PBEsol gives ZrIn26 (001) (I4/mmm) a surface energy per unit area of 0.44 J/m^2.
r2SCAN predicts that Ni12P5 (211) (I4/m) (without spin polarization) has a surface energy per unit area of 1.50 J/m^2.
r2SCAN gives YZr3N4 (20-23) (P63/mmc) a surface energy per unit area of 2.06 J/m^2.
r2SCAN predicts that V5GaC2 (015) (Immm) has a surface energy per unit area of 2.82 J/m^2.
r2SCAN predicts that Mg2SnSiP4 (100) (I-4) has a surface energy per unit area of 1.05 J/m^2.
r2SCAN+rVV10 predicts that Be4TeSe3 (011) (Pmm2) has a surface energy per unit area of 0.94 J/m^2.
r2SCAN+rVV10 gives the (0001) surface of Li2Ba2AgAsTe2 (P63/mmc) a surface energy per unit area of 0.35 J/m^2.
r2SCAN predicts that the (0001) surface of Al12O17 (P63mc) (remark: may be polar) has a surface energy per unit area of 0.77 J/m^2.
r2SCAN+U predicts that beta-BFO (100) (Pnma) has a surface energy per unit area of 0.84 J/m^2.
r2SCAN predicts that Ag8Al6RhHfF32 (101) (P-1) (remark: may be polar) has a surface energy per unit area of 0.51 J/m^2.
r2SCAN predicts that TiInB (0001) (P-6m2) has a surface energy per unit area of 0.47 J/m^2.
r2SCAN+rVV10 gives the (11-20) surface of InSeBr (R3m) a surface energy per unit area of 0.39 J/m^2.
r2SCAN+rVV10 predicts that CdSc2Te4 (311) (Fd-3m) has a surface energy per unit area of 0.60 J/m^2.
r2SCAN gives ScIn3(PO4)4 (110) (P-4m2) a surface energy per unit area of 0.92 J/m^2.
r2SCAN predicts that Ni6RuZn (30-31) (P-6m2) has a surface energy per unit area of 2.22 J/m^2.
r2SCAN gives TmCoGa5 (112) (P4/mmm) (without spin polarization) a surface energy per unit area of 1.26 J/m^2.
r2SCAN gives MoSi2-type Zr2Pd (001) a surface energy per unit area of 1.67 J/m^2.
r2SCAN predicts that the (101) surface of MgAl3SnN5 (P21) (remark: may be polar) has a surface energy per unit area of 2.04 J/m^2.
r2SCAN gives Rb4La4Ta6ReSbO28 (001) (P1) a surface energy per unit area of 0.28 J/m^2.
PBEsol gives the (211) surface of Li3Bi3Te2O12 (Ia-3d) a surface energy per unit area of 0.97 J/m^2.
r2SCAN gives Na2NiCuAl4Si2 (001) (I4/mmm) (without spin polarization) a surface energy per unit area of 0.23 J/m^2.
r2SCAN gives monoclinic double perovskite Sr2CaMoO6 (110) a surface energy per unit area of 1.04 J/m^2.
r2SCAN predicts that Ti2Si2O7 (20-1) (C2/m) has a surface energy per unit area of 1.10 J/m^2.
r2SCAN predicts that RuRhGe3 (112) (P-4c2) has a surface energy per unit area of 0.93 J/m^2.